ordered Mg$_{0.25}$Zn$_{0.75}$O (space group P3m1, No. 156), at 12 GPa by DFT (PBEsol) => cell volume per atom 11 Å³/atom
Hg$_3$STe$_2$ (space group P-3m1, No. 164) by DFT (PBEsol) (remark: doubtful) => DOS within ~0.2 eV of E$_F$ 0.456 states/eV per atom
Br$_3$ClFeMg, ultrathin sheet, +2% in-plane uniaxial strain perpendicular to the shortest lattice vector by HSEsol => net magnetization 0.7 μB per atom
iron platinum (FePt) (space group R-3m, No. 166), ferromagnetic (10-11) sheets with alternating magnetization by DFT (PBEsol) => ρ 15.57 g/cm³, mean nearest-neighbor separation 2.635 Å; vs expt.: FePt (tetraferroplatinum, P4/mmm): density 15.07 g/cm³
Ca$_2$FeO$_6$Sb (space group P2$_1$/m, No. 11), under biaxial strain of +4.5% in the (100) plane by optB88-vdW (remark: not the ground state) => maximum local spin moment 3.843 μB
CuK$_5$Sb$_2$ (space group R-3m, No. 166), under biaxial strain of -1.2% in the (0001) plane by PET-OMat-S (machine-learned potential) => cell volume per atom 36 Å³/atom
Sn3S4Se2 (space group Cm), -2.25% biaxial strain in the (001) plane, other dimensions held by DFT-LDA (remark: doubtful) => conduction-band effective mass 0.29 m_0
trigonal tellurium (space group P3$_2$21, No. 154), [1-100] axis strained uniaxially by +0.8% by SevenNet-l3i5 (machine-learned potential) => elastic strain energy 0.055 meV per atom, axial stress under uniaxial loading (tensile positive) 0.056 GPa